otherwise clean Ge(001)-(2×1) surface, reaction BCl* → B* + Cl* (decomposition of an adsorbed fragment; the group's Cl moves to a surface Ge atom that is two bonds from its site) bridging the two atoms of one dimer (Ge and Ge), slab model with a 2.56 nm² lateral cell by r²SCAN+rVV10 → Cl-Ge distance at the transition state (a bond that the reaction forms) 2.40 Å, B-Cl distance at the transition state (a bond that the reaction breaks) 2.48 Å, lower bound on the transition state's imaginary frequency 226 cm-1